DFT results

When Hf_{Al}–Zr_{Al} in AlN (charge -1, spin 1/2, about Cs symmetry, nucleus: Hf with 5 N at 2.08 to 2.86 Å, part of the defect, 2.78 Å from the atom with the most spin) is calculated with r2SCAN on HSE06 geometries, the net spin on the atom (in its Voronoi cell) is 0.181 electrons.

When Ca on Hf's site next to S on O's site in monoclinic HfO2 in P21/c (charge +1, spin 1/2, on the O site with 3 Hf at a mean 2.08 Å, about C1 symmetry, nucleus: S with 1 O at 1.64 Å, 2 Hf at 2.50 to 2.60 Å and 1 Ca at 2.68 Å, part of the defect and with the most spin) is calculated with DD-PBE0 on HSE06 geometries (remark: this charge is never the stable one), the net spin on the atom (in its Voronoi cell) is 0.475 electrons.

We ran hybrid DFT (HSE06) on Zn on Si's site next to interstitial Ni in diamond cubic Si in Fd-3m (charge -1, spin 1/2, about Cs symmetry, nucleus: Si with 4 Si at 2.33 to 2.45 Å and 1 Ni at 2.34 Å, 2.34 Å from the atom with the most spin, mean of 2 alike) and found that its net spin on the atom (in its Voronoi cell) is -0.008 electrons, its net s spin on the atom (in its PAW sphere) is -0.003 electrons, its net p spin on the atom (in its PAW sphere) is -0.009 electrons and its net d spin on the atom (in its PAW sphere) is 0.004 electrons.

When the point defect Cr_{Si} in zinc-blende Si0.5Ge0.5 (an ordered alloy, charge -1, spin 3/2, about C3v symmetry, nucleus: Ge with 4 Si at 2.40 to 2.41 Å, 6.06 Å from the atom with the most spin, mean of 6 alike) is calculated with r2SCAN on HSE06 geometries (remark: may be spin-contaminated), the net spin on the atom (in its Voronoi cell) is -0.013 electrons.

When the point defect Mn_{Si} in zinc-blende SiC (3C polytype, charge -2, spin 5/2, about Td symmetry, nucleus: Si with 4 C at 1.82 to 1.90 Å, 3.08 Å from the atom with the most spin, mean of 12 alike) is calculated with r2SCAN on HSE06 geometries, the net spin on the atom (in its Voronoi cell) is 0.027 electrons.

When the point defect Pd_{Al} in sapphire (Al2O3) (charge -1, spin 1, about C3 symmetry, nucleus: O with 4 Al at 1.82 to 2.01 Å, 4.22 Å from the atom with the most spin, mean of 3 alike) is calculated with r2SCAN on HSE06 geometries, the net spin on the atom (in its Voronoi cell) is 0.006 electrons.

We ran PBEsol on HSE06 geometries on the point defect Sc_{Hf} in ordered Hf0.5Zr0.5O2 in No. 7 (polar orthorhombic phase, Hf and Zr in alternate (001) planes, charge 0, spin 1/2, about C1 symmetry, nucleus: Hf with 7 O at 2.03 to 2.25 Å, 2.25 Å from the atom with the most spin) (remark: a lower, rearranged state exists) and found that its net spin on the atom (in its Voronoi cell) is -0.009 electrons.

When In_{Sn}–In_{Sn} in rutile SnO2 (charge -1, spin 1/2, about Cs symmetry, nucleus: Sn with 6 O at 2.03 to 2.09 Å, 3.71 Å from the atom with the most spin) is calculated with hybrid DFT (HSE06), the net spin on the atom (in its Voronoi cell) is 0.000 electrons.

We ran r2SCAN on HSE06 geometries on O_{P}–Si_{In} in InP (charge +1, spin 1/2, about Cs symmetry, nucleus: P with 4 In at 2.54 to 2.57 Å, 2.54 Å from the atom with the most spin, mean of 2 alike) (remark: this charge is never the stable one) and found that its net spin on the atom (in its Voronoi cell) is 0.053 electrons.

We ran PBEsol on HSE06 geometries on Cu on Y's site in cubic Y2O3 in Ia-3 (charge +1, spin 1/2, on the Y site with 6 O at a mean 2.28 Å, about C1 symmetry, nucleus: Cu with 4 O at 1.86 to 1.91 Å, part of the defect, 3.23 Å from the atom with the most spin) and found that its net spin on the atom (in its Voronoi cell) is 0.011 electrons.

When Al_{La}–Y_{La} in hexagonal La2O3 (charge +1, spin 1/2, about C1 symmetry, nucleus: Y with 7 O at 2.25 to 2.61 Å, part of the defect, 2.47 Å from the atom with the most spin) is calculated with PBEsol on HSE06 geometries (remark: a lower, rearranged state exists), the net spin on the atom (in its Voronoi cell) is -0.008 electrons.

We ran hybrid DFT (HSE06) on the point defect W_{Zr} in monoclinic ZrO2 in No. 14 (charge 0, spin 1, about C1 symmetry, nucleus: W with 7 O at 2.02 to 2.20 Å, part of the defect and with the most spin) and found that its net spin on the atom (in its Voronoi cell) is 1.510 electrons, its net s spin on the atom (in its PAW sphere) is 0.071 electrons, its net p spin on the atom (in its PAW sphere) is 0.006 electrons, its net d spin on the atom (in its PAW sphere) is 1.433 electrons and its net f spin on the atom (in its PAW sphere) is 0.001 electrons.

When the point defect Ag_{Ti} in antiferrodistortive SrTiO3 (charge -2, spin 1/2, about Ci symmetry, nucleus: Ag with 6 O at 2.07 to 2.24 Å, part of the defect and with the most spin) is calculated with PBEsol on HSE06 geometries (remark: some of the distortion may be the host's own), the net spin on the atom (in its Voronoi cell) is 0.451 electrons.

We ran r2SCAN on HSE06 geometries on C_{B}–Vac_{B} in cubic BN in No. 216 (charge -1, spin 1/2, about Cs symmetry, nucleus: C with 4 N at 1.40 to 1.55 Å, part of the defect, 4.05 Å from the atom with the most spin) and found that its net spin on the atom (in its Voronoi cell) is 0.001 electrons.

We ran r2SCAN on HSE06 geometries on the point defect Sb_{C} in cubic C in No. 227 (charge 0, spin 1/2, about C3v symmetry, nucleus: C with 4 C at 1.52 to 1.57 Å, 2.58 Å from the atom with the most spin, mean of 3 alike) (remark: the cell is far too small for this state) and found that its net spin on the atom (in its Voronoi cell) is 0.014 electrons.

We ran hybrid DFT (HSE06) on the point defect Ru_{Ti} in rutile TiO2 (charge +1, spin 3/2, about D2h symmetry, nucleus: Ti with 6 O at 1.90 to 2.00 Å, 3.01 Å from the atom with the most spin, mean of 2 alike) and found that its net spin on the atom (in its Voronoi cell) is 0.000 electrons, its net s spin on the atom (in its PAW sphere) is 0.003 electrons, its net p spin on the atom (in its PAW sphere) is 0.003 electrons and its net d spin on the atom (in its PAW sphere) is -0.004 electrons.